DFT results

tetragonal Cl6K2SnSr (P4/mmm) | DFT (PBE) | reciprocal of the direction-averaged inverse hole effective mass 0.220 m_0